Computed values

With PBE0-D3(BJ)//ωB97X-D3(BJ), we obtain for the gas-phase dissociation CoH(CO)3 → CoH(CO)2 + CO (remark: not checked against measurements; the double hybrid and the other functionals disagree) a bond dissociation energy at 0 K of 1.42 eV.
With LAK on r2SCAN geometries, we obtain for an O atom (bonded to 2 In and 2 Zn; 3.03 Å from the defect) at an O vacancy (charge 0; the missing O was bonded to 4 In; nearest metals In at 1.8 Å, In at 2.0 Å, In at 2.8 Å, In at 2.8 Å and In at 3.7 Å) in amorphous indium zinc oxide with an atomic In:Zn ratio of 5:1 (remark: such values missed their lab check; a learned potential made the glass; the structure isn't a minimum in HSE06; it may ionize in a larger cell; includes a lasting rearrangement of the glass) a quadrupole coupling C_Q of ¹⁷O of -1.58 MHz.
With harmonic transition-state theory on rev-vdW-DF2, we obtain for the reaction cyclo[CH(SiCl)CHCHCHCH]* → (Cp)* + SiCl* on Si-terminated C49-TiSi2(021) (axes a < c < b) (remark: this method missed its lab check on barriers) a log10 of the forward rate constant in s⁻¹ (200 °C) of 7.3, a log10 of the forward rate constant in s⁻¹ (300 °C) of 8.5, a log10 of the forward rate constant in s⁻¹ (400 °C) of 9.4 and a log10 of the backward rate constant in s⁻¹ (300 °C, per site at unit coverages) of 6.6.
With transition-state theory on HSE06-D3(BJ)//r2SCAN+rVV10, we obtain for the reaction CoCp(CO)2 → Co(C5H5)(CO)* + CO (CoCp(CO)2 = dicarbonyl(cyclopentadienyl)cobalt) on amorphous Si3N4 with 4.3 NH2 and 4.3 NH per nm² (1.16 nm² cell, gas at 10 Pa) (remark: r2SCAN+rVV10 missed its lab check on sticking probabilities; a spin crossing wasn't calculated; its edge-sharing tetrahedra may be unusually reactive; its electronic state is in doubt; one patch of a glass that a learned potential made; the slab has a lower form; with estimated vibrations) a Arrhenius activation energy of the reaction from the adsorbed state (250 °C) of 1.16 eV, a log10 of the rate constant of the reaction from the adsorbed state in s⁻¹ (250 °C) of 0.0, a log10 of the reverse rate constant in s⁻¹ (250 °C) of 10.1 and a log10 of the reaction probability per collision (250 °C) of -10.3.
With PBEsol on HSE06 geometries, we obtain for an O vacancy with added 2 F (charge 0; 0.8 Å into the amorphous Al2O3 from the interface; nearest its centre are F at 0.9 Å, Al at 1.7 Å and F at 1.8 Å) in a stack of amorphous Al2O3 on cubic bixbyite In2O3(001) (remark: atoms' shifts narrowly missed their lab check; one small model of the interface; includes a wider rearrangement of the stack) an initial-state In 3d binding-energy shift caused by the defect (one atom 2.8 Å from the defect's centre) of -0.01 eV, an initial-state O 1s binding-energy shift caused by the defect (one atom 2.9 Å from the defect's centre) of -0.09 eV, an initial-state Al 2p binding-energy shift caused by the defect (one atom 3.1 Å from the defect's centre, the lower in value of 2 sorts there) of -0.14 eV, an initial-state Al 2p binding-energy shift caused by the defect (one atom 3.1 Å from the defect's centre, the higher in value of 2 sorts there) of 0.23 eV, an initial-state O 1s binding-energy shift caused by the defect (one atom 3.1 Å from the defect's centre) of 0.06 eV and an initial-state Al 2p binding-energy shift caused by the defect (one atom 3.2 Å from the defect's centre) of 0.05 eV.
Calculations on a surface Ta atom (bonded to 10 Ta, and to 2 C and Ru of the adsorbate; 0.1 Å above the adsorbate-free surface's top heavy atom) beside the adsorbed product of the step Ru(dmbd)(CO)3 → Ru(dmbd)(CO)2* + CO* (dmbd = 2,3-dimethylbutadiene) on bare Ta(110) surface (coverage 0.81 per nm²) with r2SCAN ΔSCF on r2SCAN+rVV10 geometries (remark: its lab check passed, but had no case like this; the product may have lower forms) yield a core-level Ta 4f7/2 binding energy (from the Fermi level, calibrated to one measured line) of 22.33 eV, a core-level Ta 4f7/2 binding-energy shift (relative to the substrate's own line) of 0.76 eV, an initial-state part of the Ta 4f7/2 shift (relative to the substrate's own line) of 0.60 eV and a final-state (screening) part of the Ta 4f7/2 shift (relative to the substrate's own line) of 0.16 eV.
With r2SCAN on r2SCAN+rVV10 geometries, we obtain for an O atom (bonded to H and C, and to Ru of the surface) of intact adsorbed CF3COOH on bare Ru(0001) surface (coverage 0.99 per nm²) a Bader charge of O (ground state) of -1.12 e, a Bader charge of O (with the core hole, counting its charge) of -0.75 e and an adsorbate's gain of Bader electrons with the core hole (which overstates the charge transfer) of 0.56.
Calculations on one Kr atom in low-density amorphous SiO2 with transition-state theory on r2SCAN+rVV10 (remark: not checked against measurements; the glass is a bond-switching model; uncertain by an order of magnitude or more; a real film may be far more permeable) yield a log10 of the permeability in mol/(m s Pa) (dilute gas, 200 °C, median over 5 cells) of -15.6, a log10 of the permeability in mol/(m s Pa) (dilute gas, 400 °C, median over 5 cells) of -15.1 and a log10 of the permeability in mol/(m s Pa) (dilute gas, 900 °C, median over 5 cells) of -14.6.
With r2SCAN meta-GGA, we obtain for an O vacancy in a sandwich of amorphous Al2O3 between TiN(001) electrodes (3.5 Å from the electrode's outer plane at interface 2, in the amorphous Al2O3, at a site bonded to 3 Al, 8.6×10¹³ per cm²) (remark: one site in one model) a shortest distance across the vacancy, Al-Al of 2.59 Å.
Calculations on the gas-phase dissociative ionization e⁻ + W(O)Me2 → W(O)Me⁺ + CH3 + 2 e⁻ with r2SCAN-D4//ωB97X-D3(BJ) (remark: not checked against measurements; a ground state's spin is unsure) yield a thermochemical threshold energy at 0 K of 10.62 eV.
With HSE06-D3(BJ)//r2SCAN+rVV10, we obtain for the reaction Si-H* + SiH3Cl → Si-Cl* + SiH4 on H-terminated Si(110) (one H per top-layer Si atom) (1.25 nm² cell) (remark: not checked against measurements) a reaction energy (from the separated reactants to the adsorbed products) of -0.27 eV, a reaction energy (from the separated reactants to the separated products) of -0.09 eV and a desorption energy of the gaseous product of 0.18 eV.
Calculations on the C interstitial in Cu (copper) (space group No. 225) with r2SCAN + defect scattering theory yield a residual resistivity in the dilute limit of 8.23 μΩ cm per at.%.